Calculated properties

When tetragonal NaLa2CoZnB in P4/nmm, no. 129 is calculated with r²SCAN+rVV10, the mean surface energy of the equilibrium shape is 0.51 J/m², the share of the equilibrium shape on its main form of face is 68 %, the flatness of the equilibrium shape is 4.38, the elongation of the equilibrium shape is 1, the sphericity of the equilibrium shape is 0.66 and the formation energy of a 5 nm particle is -0.120 eV per atom.

We ran r²SCAN+rVV10 on orthorhombic RhBi3 in Pnma, no. 62 and found that its formation energy is -0.1 eV/atom.

We ran the study of doping limits (r²SCAN+rVV10, against HSE06's band edges) on γ-diindium triselenide and found that its n-type doping limit below the conduction-band bottom is -0.24 eV and its p-type doping limit above the valence-band top is 0.51 eV.

When trigonal BaZr6Nb2Sb4S24 in P-31m, no. 162 is calculated with r2SCAN meta-GGA, the calculated band gap is 1.1 eV.

We ran r2SCAN meta-GGA on Ti2CoNi2Ga in P-3m1 and found that its net magnetic moment is 0.0 μB/atom.

We ran r2SCAN meta-GGA on orthorhombic Li5AgO4 in Fddd, no. 70 and found that its volume is 10 Å³/atom.

We ran r2SCAN meta-GGA on TaGe in P213 and found that its mean energy of a set of vacancies is 2.71 eV.

We ran HSE06+D3 on hexagonal Ga3W2S7 in P-6, no. 174 and found that its volume is 20 Å³/atom.

When orthorhombic GeSi2Te4SeS in I2_12_12_1, no. 24 is calculated with r²SCAN+rVV10, the formation energy is -0.2 eV/atom.

When the rhombohedral Ti2Au2C(0001) surface in R-3m, no. 166 is calculated with r2SCAN meta-GGA, the work function is 3.7 eV.

We ran r²SCAN+U+rVV10 on tetragonal FeReO5 in P4/n, no. 85 and found that its largest atomic moment is 3.77 μB, its magnetisation is 0.00 T and its lead of parallel spins over the best other order is -40 meV per magnetic atom.

We ran r2SCAN meta-GGA on monoclinic NaAgScInO4 in P2_1/m, no. 11 and found that its bulk modulus is 116 GPa.

We ran r2SCAN meta-GGA on the tetragonal TiAl2Ge(0 0 1) surface in I4/mmm, no. 139 and found that its surface energy is 1.4 J/m2.

We ran r2SCAN meta-GGA on SrCaU2O8 in C2/m and found that its shear modulus is 61 GPa and its Young's modulus is 161 GPa.

We ran r2SCAN meta-GGA on the (100) surface of LaPd3Si in P4/nmm and found that its surface energy is 1.4 J/m2.

When tetragonal aluminum antimonate in P-42_1m, no. 113 is calculated with HSE06 hybrid DFT, the calculated band gap is 3.7 eV.